Computed values

low-cristobalite SiO$_2$ (101) facet terminated by single silanols at 4.9/nm², surface O atom (bonded to Si, and to B of the adsorbate; 0.3 Å below the adsorbate-free surface's top heavy atom) beside the adsorbed product of the step B-O-H* + HfCl4 → B-O-HfCl3* + HCl (earlier: BCl3 binds at O-H and loses Cl as HCl, then H2O replaces the grafted group's Cl with OH, releasing HCl (twice)), coverage 0.61 per nm² | PBEsol ΔSCF on r2SCAN+rVV10 geometries (remark: its lab check passed, but had no case like this; the product may have lower forms) | O 1s XPS peak position on a binding-energy scale zeroed at the adsorbate-free surface's vacuum level and calibrated with one measured line: 538.40 eV | O 1s CLS relative to the substrate component: 0.46 eV
amorphous InGaZnO$_4$ with 6.9 OH groups/nm², surface O atom (bonded to Ga, and to Si of the adsorbate; level with the adsorbate-free surface's top heavy atom) beside the adsorbed product of the step O-SiH3* + H2O → O-SiH2(OH)* + H2 (earlier: SiH3(NiPr2) binds at O-H and loses NiPr2 as HNiPr2), coverage 0.86 per nm² | r2SCAN ΔSCF on r2SCAN+rVV10 geometries (remark: its lab check passed, but had no case like this; one small patch, and a learned potential made the glass; the surface is metastable, as it has a lower form; the product may have lower forms) | O 1s XPS peak position on a binding-energy scale zeroed at the adsorbate-free surface's vacuum level and calibrated with one measured line: 536.05 eV | O 1s CLS relative to the substrate component: 1.50 eV | initial-state contribution to the substrate-referenced oxygen 1s binding-energy shift: 0.28 eV | O 1s XPS shift due to final-state effects, measured from the substrate's own peak: 1.22 eV
hydroxylated ($\bar{1}$11) surface of monoclinic HfO$_2$ with 2.3 terminal and 2.3 bridging OH groups per nm², surface O atom (bonded to 2 H and Hf; 0.2 Å above the adsorbate-free surface's top heavy atom) beside intact adsorbed HfI4, coverage 0.76 per nm² | HSE06 ΔSCF on r2SCAN+rVV10 geometries (remark: its lab check passed, but had no case like this; at best metastable, as a reacted form is lower; a bond of the surface opens) | O 1s XPS peak position on a binding-energy scale zeroed at the adsorbate-free surface's vacuum level and calibrated with one measured line: 539.34 eV | O 1s CLS relative to the substrate component: 4.14 eV
monoclinic HfO2(010) between Mo(110) electrodes, mean line of the regular O atoms 3 to 5.5 Å from the metal in the monoclinic HfO2(010) in a stack | LAK ΔSCF on r2SCAN geometries (remark: one small model of the interface; the oxide's binding energies are probably too high) | XPS binding energy of O 1s with respect to the Fermi level, calibrated to a single experimental line: 531.06 eV
TaN(001)/a-HfO$_2$/TaN(001) MIM structure with 4.8 added oxygen atoms per nm², O atom (bonded to 4 Hf at 2.06 to 2.56 Å; 3.8 Å into the amorphous HfO2 from the electrode's outer plane) in a stack | LAK ΔSCF on r2SCAN geometries (remark: atoms' shifts narrowly missed their lab check; one small model of the interface; the stack has a lower, rebuilt form; the oxide's binding energies are probably too high) | XPS binding energy of O 1s with respect to the Fermi level, calibrated to a single experimental line: 531.41 eV
pristine TiN(100), O atom (bonded to C and Si, and to Ti of the surface) of intact adsorbed SiMe3(OMe), coverage 0.86 per nm² | RPBE ΔSCF on r2SCAN+rVV10 geometries (remark: its lab check passed, but had no case like this; the hole is probably overscreened in this small cell) | Fermi-referenced O 1s XPS binding energy calibrated to a single measured peak: 533.91 eV
pristine MgO(100), surface O atom (bonded to 4 Mg, and to Si of the adsorbate; 0.6 Å above the adsorbate-free surface's top heavy atom) beside intact adsorbed Si2Cl6, coverage 0.71 per nm² | HSE06 ΔSCF on r2SCAN+rVV10 geometries (remark: its lab check passed, but had no case like this; a bond of the surface opens) | O 1s XPS peak position on a binding-energy scale zeroed at the adsorbate-free surface's vacuum level and calibrated with one measured line: 535.84 eV | O 1s CLS relative to the substrate component: 2.15 eV
silicon (100) surface (2×1) whose dimers each carry one hydrogen atom and one OH group, with all the groups on the same side of the row, O atom (in CH4O2S, which has no bond to the surface; bonded to H and S; donating an H bond to O) of reacted MeSO3H (split into CH4O2S (with no bond to the surface) and O (on Si)), coverage 0.85 per nm² | r2SCAN ΔSCF on r2SCAN+rVV10 geometries (remark: its lab check passed, but had no case like this; other products may be lower) | O 1s XPS peak position on a binding-energy scale zeroed at the adsorbate-free surface's vacuum level and calibrated with one measured line: 537.15 eV